non-crystalline Ga-Zn oxide of metal composition Ga:Zn = 5:1, Ga atom (bonded to 5 O; 3.54 Å from the defect) at an O vacancy holding one H (charge +1; as H on metal; the missing O was bonded to 2 Ga and 1 Zn; nearest metals Ga at 1.6 Å, Zn at 2.3 Å, Ga at 2.8 Å, Ga at 2.8 Å and Ga at 3.2 Å)
functional: LAK on r²SCAN geometries
remark: such values missed their lab check; a learned potential made the glass
⁷¹Ga QCC (C_Q): -16.9 MHz